[r2SCAN+rVV10 with HSE06 band edges] I4/mcm CuAl2(101) on I-42d AgInSe2(101) (remark: this method failed a lab check: a barrier's change between two metals on one substrate): Φ_Bn = -0.262 eV, Φ_Bp = 1.14 eV
[r2SCAN+rVV10] Ag (110) [Fm3̄m]/Al₂TiO₅ (010) [Cmcm]: minimum interfacial distance = 2.26 angstrom, interface dipole = -0.519 eV
[r2SCAN+rVV10 with HSE06 band edges] MoTe₂ (0001) [P6₃/mmc] deposited on Cu₂ZnSiTe₄ (001) [I4̄2m]: valence band offset of MoTe₂ with respect to Cu₂ZnSiTe₄ = -0.748 eV, conduction band offset of MoTe₂ with respect to Cu₂ZnSiTe₄ = -0.417 eV
[r2SCAN+rVV10 with HSE06 band edges] Pm-3m ZrRh3(111) on P-31m SrSb2O6(11-20) (remark: this method failed a lab check: a barrier's change between two metals on one substrate): Φ_Bn = 0.732 eV, Φ_Bp = 4.12 eV
[r2SCAN+rVV10 with HSE06 band edges] P41212 Ti5Si4(001) on P-421m BaS3(001) (remark: this method failed a lab check: a barrier's change between two metals on one substrate): Φ_Bn = 0.928 eV, Φ_Bp = 1.52 eV
[r2SCAN+rVV10] Im-3m Na(110) on R3m GeTe(11-20) (remark: this method failed a lab check: work of separation): separation work = 0.905 J/m^2
[r2SCAN+rVV10] P63/mmc YCuO2(11-22) on I-42d CuInTe2(001): separation work = 1.01 J/m^2, minimum interfacial distance = 2.07 angstrom, interface dipole = -1.27 eV
[r²SCAN] Cd4TeS3 (R3m): cell volume per atom = 27.6 Å³/atom
[r2SCAN+rVV10] Fm-3m Au(110) on Fm-3m Cs2PtCl6(110): minimum interfacial distance = 2.49 angstrom, interface dipole = -0.200 eV
[r2SCAN+rVV10 with HSE06 band edges] Fm-3m Al(100) on F-43m ScNiBi(100) (remark: this method failed a lab check: a barrier's change between two metals on one substrate): Φ_Bn = 0.209 eV, Φ_Bp = -0.00471 eV
[r2SCAN+rVV10] Fm-3m Rh(111) on Pa-3 PdSb2(111), fit 2: separation work = 2.87 J/m^2, minimum interfacial distance = 2.61 angstrom, work function of Rh minus that of PdSb₂ = 0.692 eV
[r2SCAN+rVV10 with HSE06 band edges] CdS (111)A [F4̄3m] deposited on Bi₂Se₃ (0001) [R3̄m]: valence band offset of CdS with respect to Bi₂Se₃ = 0.352 eV, conduction band offset of CdS with respect to Bi₂Se₃ = 2.24 eV
[r²SCAN] SiTaTi (Fddd): modulus of rigidity = 127 GPa, E = 311 GPa
[r2SCAN+rVV10] P-3m1 Ti2O(01-11) on P3221 SiO2(01-11): minimum interfacial distance = 2.03 angstrom
[r²SCAN] silver metasilicate (P2₁2₁2₁): formation energy from the elements = -1.58 eV atom⁻¹
[r2SCAN+rVV10] bixbyite-type In₂O₃ (110)/Cu (111) interface: equilibrium interfacial distance d_0 = 1.87 angstrom